Computed values

In2Ti2O7 (C2/m), +1% biaxial strain in the (001) plane; vdW-DF; volume per atom: 15 Å^3/atom